Computed values

Calculations on O vacancy with added S near the amorphous SiO₂/amorphous InGaZnO₄ interface (d_int = 3.3 Å (in a-InGaZnO₄, from interface #1)) with HISS (remark: one site in one model; the glass itself may hold the carrier; the passivant doesn't stay bonded at the defect; includes a wider rearrangement of the stack; an unsure charge correction; the same calculation in HSE06 missed its lab check) yield a transition level above valence band of amorphous InGaZnO4 (+6/0) of 3.05 eV.